First-principles data

Within r2SCAN with HSE06 band edges, Zn on the Ba site (Zn_Ba) in ZnBaF4 in Cmc2_1 is found to have a ZPL energy for hole capture by the -2 charge state of 5.64 eV, a relaxation energy for hole capture in charge state -2 of 2.09 eV, a mean phonon energy E_ph for capture of a hole by the -2 charge state of 24 meV, a lower limit of the Huang-Rhys parameter for hole capture at q = -2 of 86.7, a crossing-point barrier for nonradiative multiphonon hole capture by the center in charge state -2 of 1.51 eV and an emission peak energy for radiative hole capture in charge state -2 of 3.55 eV.
Within r2SCAN with HSE06 band edges, Al on the P site (Al_P) in Al2Ca3P4 in C2/c (Wyckoff position 8f (0.11, 0.33, 0.48)) (remark: further charges may be stable) is found to have a ZPL energy for hole capture by the -1 charge state of 0.98 eV, a relaxation energy for hole capture in charge state -1 of 0.35 eV, a mean phonon energy E_ph for capture of a hole by the -1 charge state of 32 meV, a lower limit of the Huang-Rhys parameter for hole capture at q = -1 of 11.0, a crossing-point barrier for nonradiative multiphonon hole capture by the center in charge state -1 of 0.28 eV and an emission peak energy for radiative hole capture in charge state -1 of 0.63 eV.
Within r2SCAN+rVV10 with HSE06 band edges, Eu substituting for W (Eu_W) in ordered W0.5Mo0.5Se2 in Cmm2 is found to have a ZPL of the conduction-band-to-defect transition (initial charge state -1) of 0.78 eV, a Franck-Condon shift d_FC for capture of an electron by a center of charge -1 of 0.03 eV, a photoluminescence peak energy for radiative recombination of a conduction-band electron with the defect in charge state -1 of 0.74 eV and an emission FWHM at 300 K for electron capture in charge state -1 of 0.10 eV.
Cl substituting for O (Cl_O) in SnCa6O8 in Fm-3m (reduced coordinates (0.22, 0, 0), position 24e) was studied in r2SCAN with HSE06 band edges (remark: further charges may be stable), where its ZPL energy for hole capture by the -1 charge state equals 3.74 eV, its relaxation energy for hole capture in charge state -1 equals 1.21 eV, its mean phonon energy E_ph for capture of a hole by the -1 charge state equals 46 meV, its lower limit of the Huang-Rhys parameter for hole capture at q = -1 equals 26.1, its crossing-point barrier for nonradiative multiphonon hole capture by the center in charge state -1 equals 1.33 eV and its emission peak energy for radiative hole capture in charge state -1 equals 2.53 eV.
Ca substituting for Mo (Ca_Mo) in molybdenite (MoS2) in P6_3/mmc was studied in DFT-HSE06 (remark: further charges may be stable), where its ZPL energy for hole capture by the -2 charge state equals 0.81 eV, its relaxation energy for hole capture in charge state -2 equals 0.03 eV, its emission peak energy for radiative hole capture in charge state -2 equals 0.78 eV and its free-to-bound emission linewidth at 300 K (hole capture in charge state -2) equals 0.10 eV.
Mg substituting for Ga (Mg_Ga) in orthorhombic GaScSr2O5 was studied in r2SCAN with HSE06 band edges (remark: further charges may be stable), where its ZPL of the conduction-band-to-defect transition (initial charge state 0) equals 3.79 eV, its Franck-Condon shift d_FC for capture of an electron by a center of charge 0 equals 1.12 eV, its average phonon energy for electron capture in charge state 0 equals 51 meV, its lower bound on the Huang–Rhys factor S for electron capture in charge state 0 equals 21.8, its classical electron capture barrier ΔE_b (initial charge 0) equals 1.60 eV and its photoluminescence peak energy for radiative recombination of a conduction-band electron with the defect in charge state 0 equals 2.68 eV.
A native Te interstitial (Te_i) in In2TeSe4 in I4/m was studied in r2SCAN+rVV10 with HSE06 band edges, where its ZPL of the conduction-band-to-defect transition (initial charge state +1) equals 1.15 eV and its Franck-Condon shift d_FC for capture of an electron by a center of charge +1 equals 0.95 eV.
Ho on Cu's site in Cu2MgSiTe4 in I-42m was studied in r2SCAN+rVV10 with HSE06 band edges (remark: further charges may be stable), where its ZPL energy for hole capture by the 0 charge state equals 0.87 eV, its relaxation energy for hole capture in charge state 0 equals 0.32 eV, its mean phonon energy E_ph for capture of a hole by the 0 charge state equals 18 meV, its lower limit of the Huang-Rhys parameter for hole capture at q = 0 equals 17.2, its crossing-point barrier for nonradiative multiphonon hole capture by the center in charge state 0 equals 0.25 eV and its emission peak energy for radiative hole capture in charge state 0 equals 0.56 eV.
Within DFT-HSE06, Ni on Zr's site in Zr3GeO8 in I-42m (site 4d at 0 0.5 0.25) (remark: further charges may be stable) is found to have a ZPL of the conduction-band-to-defect transition (initial charge state -1) of 3.96 eV, a Franck-Condon shift d_FC for capture of an electron by a center of charge -1 of 1.18 eV, an average phonon energy for electron capture in charge state -1 of 69 meV, a lower bound on the Huang–Rhys factor S for electron capture in charge state -1 of 17.0, a classical electron capture barrier ΔE_b (initial charge -1) of 1.64 eV and a photoluminescence peak energy for radiative recombination of a conduction-band electron with the defect in charge state -1 of 2.78 eV.
Within DFT-HSE06, Ta on Hf's site in monoclinic HfO2 in P21/c is found to have a ZPL energy for hole capture by the 0 charge state of 4.46 eV, a relaxation energy for hole capture in charge state 0 of 0.91 eV, a mean phonon energy E_ph for capture of a hole by the 0 charge state of 80 meV, a lower limit of the Huang-Rhys parameter for hole capture at q = 0 of 11.4, a crossing-point barrier for nonradiative multiphonon hole capture by the center in charge state 0 of 3.45 eV and an emission peak energy for radiative hole capture in charge state 0 of 3.55 eV.
A Si-site vacancy (V_Si) in CuTb3SiSe7 in P6_3 was studied in r2SCAN with HSE06 band edges (remark: further charges may be stable), where its ZPL energy for hole capture by the -4 charge state equals 1.37 eV, its relaxation energy for hole capture in charge state -4 equals 0.14 eV, its mean phonon energy E_ph for capture of a hole by the -4 charge state equals 14 meV, its lower limit of the Huang-Rhys parameter for hole capture at q = -4 equals 9.9, its crossing-point barrier for nonradiative multiphonon hole capture by the center in charge state -4 equals 2.71 eV and its emission peak energy for radiative hole capture in charge state -4 equals 1.23 eV.
Within r2SCAN with HSE06 band edges, vanadium substituting for Sn in inverse spinel SnMg2O4 in Imma is found to have a ZPL of the conduction-band-to-defect transition (initial charge state +1) of 2.48 eV, a Franck-Condon shift d_FC for capture of an electron by a center of charge +1 of 0.87 eV, an average phonon energy for electron capture in charge state +1 of 78 meV, a lower bound on the Huang–Rhys factor S for electron capture in charge state +1 of 11.1, a classical electron capture barrier ΔE_b (initial charge +1) of 0.75 eV and a photoluminescence peak energy for radiative recombination of a conduction-band electron with the defect in charge state +1 of 1.61 eV.